GeHfSiO6 (#3)
functional: PBE
remark: doubtful: the cell and its end members may not have kept one structure
mixing energy relative to GeSi2O6 and GeHf2O6 in the C222 structure: -3.910 meV atom⁻¹